Computed values

Q: What does r2SCAN+rVV10 with HSE06 band edges give for R-3m CdCl2(0001) on Fm-3m CeO2(111)?
A: The valence-band edge of CdCl$_2$ above that of CeO$_2$ is -2.02 eV and the conduction-band edge of CdCl$_2$ above that of CeO$_2$ is -0.638 eV.

Task: estimate the r2SCAN+rVV10 with HSE06 band edges result for the orthorhombic BaZnF$_4$(010)/cubic InP(110) interface.
Answer: valence-band edge of BaZnF$_4$ above that of InP -4.56 eV and conduction-band edge of BaZnF$_4$ above that of InP 1.22 eV

Q: What does r2SCAN+rVV10 with HSE06 band edges give for the rhombohedral NaYS$_2$(0001)/tetragonal CuGaSe$_2$(101) interface?
A: The valence-band edge of NaYS$_2$ above that of CuGaSe$_2$ is -0.115 eV and the conduction-band edge of NaYS$_2$ above that of CuGaSe$_2$ is 1.70 eV.

Task: estimate the r2SCAN+rVV10 with HSE06 band edges result for the tetragonal AlInAs$_2$(100) [zincblende (110)]/TiO$_2$(110) [P4$_2$/mnm] interface.
Answer: valence-band edge of AlInAs$_2$ above that of TiO$_2$ 2.20 eV and conduction-band edge of AlInAs$_2$ above that of TiO$_2$ 0.228 eV

Q: What does r2SCAN+rVV10 with HSE06 band edges give for R-3m RbLuO2(10-14) on P63mc CdSe(11-20)?
A: The valence-band edge of RbLuO$_2$ above that of CdSe is -0.292 eV and the conduction-band edge of RbLuO$_2$ above that of CdSe is 3.42 eV.

Task: estimate the r2SCAN+rVV10 with HSE06 band edges result for P-62m SrP(10-10) on I23 Bi12SiO20(110).
Answer: valence-band edge of SrP above that of Bi$_{12}$SiO$_{20}$ 2.43 eV and conduction-band edge of SrP above that of Bi$_{12}$SiO$_{20}$ 0.195 eV

Q: What does r2SCAN+rVV10 with HSE06 band edges give for the rock-salt NiO(100)/cubic BaSnO$_3$(100) interface?
A: The valence-band edge of NiO above that of BaSnO$_3$ is 1.33 eV and the conduction-band edge of NiO above that of BaSnO$_3$ is 3.37 eV.

Task: estimate the r2SCAN+rVV10 with HSE06 band edges result for the tetragonal InGaP$_2$(100) [zincblende (110)]/orthorhombic SrSnO$_3$(001) interface.
Answer: valence-band edge of InGaP$_2$ above that of SrSnO$_3$ 2.58 eV and conduction-band edge of InGaP$_2$ above that of SrSnO$_3$ 0.789 eV

Q: What does r2SCAN+rVV10 with HSE06 band edges give for the hexagonal MoS$_2$(0001)/orthorhombic RuGa$_2$(001) interface?
A: The valence-band edge of MoS$_2$ above that of RuGa$_2$ is -0.896 eV and the conduction-band edge of MoS$_2$ above that of RuGa$_2$ is -0.0392 eV.

Task: estimate the r2SCAN+rVV10 with HSE06 band edges result for the trigonal SnS$_2$(0001)/rhombohedral Sb$_2$Te$_3$(0001) interface.
Answer: valence-band edge of SnS$_2$ above that of Sb$_2$Te$_3$ -2.08 eV and conduction-band edge of SnS$_2$ above that of Sb$_2$Te$_3$ -0.00623 eV

Task: estimate the r2SCAN+rVV10 with HSE06 band edges result for the antiperovskite K$_3$OI(110)/rhombohedral ZnPdF$_6$(01$\bar{1}$2) interface.
Answer: valence-band edge of K$_3$OI above that of ZnPdF$_6$ 3.29 eV and conduction-band edge of K$_3$OI above that of ZnPdF$_6$ 1.74 eV

Task: estimate the r2SCAN+rVV10 with HSE06 band edges result for the CaFe2O4-type SrY$_2$O$_4$(100)/rhombohedral RbDyS$_2$(0001) interface (remark: 4f levels left out).
Answer: valence-band edge of SrY$_2$O$_4$ above that of RbDyS$_2$ -1.12 eV and conduction-band edge of SrY$_2$O$_4$ above that of RbDyS$_2$ 1.04 eV

Q: What does r2SCAN+rVV10 with HSE06 band edges give for the cubic GaP(100)/pyrochlore Ca$_2$Ta$_2$O$_7$(100) interface, coincidence cell 2?
A: The valence-band edge of GaP above that of Ca$_2$Ta$_2$O$_7$ is 1.19 eV and the conduction-band edge of GaP above that of Ca$_2$Ta$_2$O$_7$ is -0.312 eV.

Q: What does r2SCAN+rVV10 with HSE06 band edges give for P63/mmc MoSe2(0001) on P63mc MgTe(10-10)?
A: The valence-band edge of MoSe$_2$ above that of MgTe is 0.343 eV and the conduction-band edge of MoSe$_2$ above that of MgTe is -1.37 eV.

Q: What does r2SCAN+rVV10 with HSE06 band edges give for the monoclinic ZrSe$_3$(001)/hexagonal AlN(11$\bar{2}$0) interface?
A: The valence-band edge of ZrSe$_3$ above that of AlN is 0.546 eV and the conduction-band edge of ZrSe$_3$ above that of AlN is -4.15 eV.

Task: estimate the r2SCAN+rVV10 with HSE06 band edges result for the cubic Rb$_2$Te(110)/cubic BAs(110) interface.
Answer: valence-band edge of Rb$_2$Te above that of BAs -1.06 eV and conduction-band edge of Rb$_2$Te above that of BAs -0.296 eV